Compound & System & Method & Remark & Result \\
\hline
an isolated pair of neutral Sr and Ba atoms & lowest electronic state found, relative to the separate atoms & scalar-relativistic PBE0 & not checked against measurements & interaction energy (0.35 Å apart) 8209.5 eV; interaction energy (0.4 Å apart) 5618.7 eV; interaction energy (0.45 Å apart) 4018.4 eV; interaction energy (0.5 Å apart) 2982.9 eV; interaction energy (0.6 Å apart) 1732.0 eV; interaction energy (0.7 Å apart) 1021.8 eV \\
P + Hg system (two neutral atoms in free space) & lowest potential curve found, separated-atom asymptote set to zero & scalar-relativistic Hartree-Fock & not checked against measurements & interaction energy (0.25 Å apart) 11095.2 eV; interaction energy (0.3 Å apart) 7112.6 eV; interaction energy (0.35 Å apart) 4794.4 eV; interaction energy (0.4 Å apart) 3341.1 eV; interaction energy (0.45 Å apart) 2375.8 eV; interaction energy (0.5 Å apart) 1724.3 eV \\
Si + Rh system (two neutral atoms in free space) & lowest potential curve found, separated-atom asymptote set to zero & scalar-relativistic Hartree-Fock & not checked against measurements & interaction energy (0.5 Å apart) 1181.6 eV; interaction energy (0.6 Å apart) 676.1 eV; interaction energy (0.7 Å apart) 410.6 eV; interaction energy (0.8 Å apart) 257.4 eV; interaction energy (0.9 Å apart) 161.8 eV; interaction energy (1 Å apart) 100.9 eV \\
pair of neutral Tc atoms in vacuum & lowest potential curve found, separated-atom asymptote set to zero & scalar-relativistic PBE0 & not checked against measurements & interaction energy (1.3 Å apart) 33.56 eV; interaction energy (1.4 Å apart) 17.16 eV; interaction energy (1.5 Å apart) 7.460 eV; interaction energy (1.6 Å apart) 1.962 eV; interaction energy (1.8 Å apart) -2.210 eV; interaction energy (2 Å apart) -2.486 eV \\
Si + Zn system (two neutral atoms in free space) & lowest potential curve found, separated-atom asymptote set to zero & scalar-relativistic CCSD(T) & not checked against measurements & interaction energy (0.5 Å apart) 820.0 eV; interaction energy (0.6 Å apart) 480.8 eV; interaction energy (0.7 Å apart) 278.9 eV; interaction energy (0.8 Å apart) 161.8 eV; interaction energy (0.9 Å apart) 97.55 eV; interaction energy (1 Å apart) 61.57 eV \\
an isolated pair of neutral Li and Cd atoms & lowest electronic state found, relative to the separate atoms & scalar-relativistic r2SCAN & not checked against measurements & interaction energy (0.1 Å apart) 9665.1 eV; interaction energy (0.125 Å apart) 6659.3 eV; interaction energy (0.15 Å apart) 4837.7 eV; interaction energy (0.2 Å apart) 2866.8 eV; interaction energy (0.25 Å apart) 1854.8 eV; interaction energy (0.3 Å apart) 1239.9 eV \\
Mn + Zr system (two neutral atoms in free space) & lowest potential curve found, separated-atom asymptote set to zero & scalar-relativistic ωB97M-V & not checked against measurements & interaction energy (1.2 Å apart) 33.01 eV; interaction energy (1.3 Å apart) 18.50 eV; interaction energy (1.4 Å apart) 9.989 eV; interaction energy (1.5 Å apart) 5.289 eV; interaction energy (1.6 Å apart) 2.987 eV; interaction energy (1.8 Å apart) 0.788 eV \\
La + Hg system (two neutral atoms in free space) & lowest potential curve found, separated-atom asymptote set to zero & scalar-relativistic LDA & not checked against measurements & interaction energy (0.4 Å apart) 9369.5 eV; interaction energy (0.45 Å apart) 6566.2 eV; interaction energy (0.5 Å apart) 4755.2 eV; interaction energy (0.6 Å apart) 2622.6 eV; interaction energy (0.7 Å apart) 1508.8 eV; interaction energy (0.8 Å apart) 913.0 eV \\
Mg + As system (two neutral atoms in free space) & lowest potential curve found, separated-atom asymptote set to zero & scalar-relativistic Hartree-Fock & not checked against measurements & interaction energy (1.1 Å apart) 45.88 eV; interaction energy (1.2 Å apart) 32.34 eV; interaction energy (1.3 Å apart) 23.37 eV; interaction energy (1.4 Å apart) 17.14 eV; interaction energy (1.5 Å apart) 12.68 eV; interaction energy (1.6 Å apart) 9.296 eV \\
S + As system (two neutral atoms in free space) & lowest potential curve found, separated-atom asymptote set to zero & scalar-relativistic r2SCAN & not checked against measurements & interaction energy (1.8 Å apart) -3.150 eV; interaction energy (2 Å apart) -4.051 eV \\
Br + Te system (two neutral atoms in free space) & lowest potential curve found, separated-atom asymptote set to zero & scalar-relativistic MP2 & not checked against measurements & interaction energy (2 Å apart) 0.355 eV; interaction energy (2.2 Å apart) -1.775 eV; interaction energy (2.4 Å apart) -2.360 eV \\
B + Bi system (two neutral atoms in free space) & lowest potential curve found, separated-atom asymptote set to zero & scalar-relativistic CCSD(T) & not checked against measurements; lacks spin-orbit coupling, which matters here & interaction energy (1.4 Å apart) 8.732 eV; interaction energy (1.5 Å apart) 4.576 eV; interaction energy (1.6 Å apart) 1.860 eV; interaction energy (1.8 Å apart) -0.843 eV; interaction energy (2 Å apart) -1.678 eV \\
Mg + W system (two neutral atoms in free space) & lowest potential curve found, separated-atom asymptote set to zero & scalar-relativistic Hartree-Fock & not checked against measurements & interaction energy (0.6 Å apart) 704.5 eV; interaction energy (0.7 Å apart) 410.7 eV; interaction energy (0.8 Å apart) 257.2 eV \\
an isolated pair of neutral N and Cs atoms & lowest electronic state found, relative to the separate atoms & scalar-relativistic LDA & not checked against measurements & interaction energy (0.2 Å apart) 7089.3 eV; interaction energy (0.25 Å apart) 4372.0 eV; interaction energy (0.3 Å apart) 2881.3 eV; interaction energy (0.35 Å apart) 2005.6 eV; interaction energy (0.4 Å apart) 1444.3 eV; interaction energy (0.45 Å apart) 1055.6 eV \\
B + Sn system (two neutral atoms in free space) & lowest potential curve found, separated-atom asymptote set to zero & scalar-relativistic MP2 & not checked against measurements & interaction energy (1.5 Å apart) 3.731 eV; interaction energy (1.6 Å apart) 1.397 eV; interaction energy (1.8 Å apart) -1.194 eV; interaction energy (2 Å apart) -2.343 eV \\
Rb + Pt system (two neutral atoms in free space) & lowest potential curve found, separated-atom asymptote set to zero & scalar-relativistic r2SCAN & not checked against measurements & interaction energy (0.35 Å apart) 9806.0 eV; interaction energy (0.4 Å apart) 6757.2 eV; interaction energy (0.45 Å apart) 4758.0 eV; interaction energy (0.5 Å apart) 3376.6 eV; interaction energy (0.6 Å apart) 1797.2 eV; interaction energy (0.7 Å apart) 1037.4 eV \\
Si + In system (two neutral atoms in free space) & lowest potential curve found, separated-atom asymptote set to zero & scalar-relativistic LDA & not checked against measurements & interaction energy (0.6 Å apart) 738.5 eV; interaction energy (0.7 Å apart) 455.3 eV; interaction energy (0.8 Å apart) 280.1 eV; interaction energy (0.9 Å apart) 171.2 eV; interaction energy (1 Å apart) 106.3 eV; interaction energy (1.1 Å apart) 67.65 eV \\
Te + Lu system (two neutral atoms in free space) & lowest potential curve found, separated-atom asymptote set to zero & scalar-relativistic PBE0 & not checked against measurements & interaction energy (1.5 Å apart) 37.01 eV; interaction energy (1.6 Å apart) 24.65 eV; interaction energy (1.8 Å apart) 9.383 eV; interaction energy (2 Å apart) 1.676 eV; interaction energy (2.2 Å apart) -2.058 eV; interaction energy (2.4 Å apart) -3.620 eV \\
Kr + Rh system (two neutral atoms in free space) & lowest potential curve found, separated-atom asymptote set to zero & scalar-relativistic CCSD(T) & not checked against measurements & interaction energy (0.45 Å apart) 3347.5 eV; interaction energy (0.6 Å apart) 1315.8 eV; interaction energy (0.7 Å apart) 787.7 eV; interaction energy (0.8 Å apart) 488.7 eV; interaction energy (0.9 Å apart) 303.5 eV; interaction energy (1 Å apart) 188.0 eV \\
pair of neutral Te atoms in vacuum & lowest potential curve found, separated-atom asymptote set to zero & scalar-relativistic PBE0 & not checked against measurements & interaction energy (1.4 Å apart) 61.97 eV; interaction energy (1.5 Å apart) 41.79 eV; interaction energy (1.6 Å apart) 27.65 eV; interaction energy (1.8 Å apart) 10.59 eV; interaction energy (2 Å apart) 2.267 eV; interaction energy (2.2 Å apart) -1.470 eV \\
an isolated pair of neutral Ti and Ru atoms & lowest electronic state found, relative to the separate atoms & scalar-relativistic CCSD(T) & not checked against measurements & interaction energy (0.7 Å apart) 526.4 eV; interaction energy (0.8 Å apart) 294.3 eV; interaction energy (0.9 Å apart) 168.0 eV; interaction energy (1 Å apart) 97.21 eV; interaction energy (1.1 Å apart) 55.50 eV; interaction energy (1.2 Å apart) 30.03 eV \\
Sn + Hg system (two neutral atoms in free space) & lowest potential curve found, separated-atom asymptote set to zero & scalar-relativistic CCSD(T) & not checked against measurements & interaction energy (2.6 Å apart) -0.268 eV \\
Cr + La system (two neutral atoms in free space) & lowest potential curve found, separated-atom asymptote set to zero & scalar-relativistic r2SCAN & not checked against measurements & interaction energy (0.7 Å apart) 634.5 eV; interaction energy (0.8 Å apart) 388.7 eV; interaction energy (0.9 Å apart) 235.8 eV \\
Ni + Y system (two neutral atoms in free space) & lowest potential curve found, separated-atom asymptote set to zero & scalar-relativistic CCSD(T) & not checked against measurements & interaction energy (0.35 Å apart) 4791.8 eV; interaction energy (0.4 Å apart) 3341.5 eV; interaction energy (0.45 Å apart) 2391.5 eV; interaction energy (0.5 Å apart) 1741.6 eV; interaction energy (0.6 Å apart) 982.7 eV; interaction energy (0.7 Å apart) 538.8 eV \\